With DFT (r2SCAN), we obtain for the tantalum tungsten vanadium oxide Ta$_{2}$WVO$_{8}$ (P2/m, monoclinic) an electronic DOS in a window of about ±0.4 eV centered on the Fermi energy of 0.414 states/eV per atom, a degree of spin polarisation around E$_{F}$ of 18.07 % and a highest spin magnetic moment among all atomic sites of 1.373 μ_B.
With PBE+D3(BJ), we obtain for Br(S) (site 1 of 4) in orthorhombic molybdenum rhenium sulfide Mo3ReS8 (Pmm2) (6.25% Br) an electronic DOS in a window of about ±0.4 eV centered on the Fermi energy of 0.365 states/eV per atom.
With DFT-PBE, we obtain for a neutral Ti vacancy defect ($\mathrm{Vac_{Ti}}$) in titanium monoboride (Pnma, orthorhombic) (32-atom supercell) an electronic DOS in a window of about ±0.4 eV centered on the Fermi energy of 0.594 states/eV per atom.
With DFT-PBEsol, we obtain for Au substituting for Pt in PtNiSi2 (P4mm) (12.5% Au) an electronic DOS in a window of about ±0.4 eV centered on the Fermi energy of 0.304 states/eV per atom.
With DFT-PBE, we obtain for gallium(III) antimonide (I-4m2, tetragonal) an electronic DOS in a window of about ±0.4 eV centered on the Fermi energy of 0.412 states/eV per atom.
Calculations on tungsten hemiboride (I4/mcm, tetragonal) ((001) biaxial strain, ε$_{∥}$ = -2%) with DFT-PBE yield an electronic DOS in a window of about ±0.4 eV centered on the Fermi energy of 0.546 states/eV per atom.
Calculations on GaAl$_{5}$N$_{3}$As$_{3}$ (P3m1, trigonal) with r²SCAN+rVV10 yield an electronic DOS in a window of about ±0.4 eV centered on the Fermi energy of 0.063 states/eV per atom.
With DFT-PBEsol, we obtain for Ag substituting for Mo ($\mathrm{Ag_{Mo}}$) (14-fold site) in Ta$_{3}$WMo$_{2}$ intermetallic (Amm2, orthorhombic) (25% Ag doping) an electronic DOS in a window of about ±0.4 eV centered on the Fermi energy of 0.776 states/eV per atom.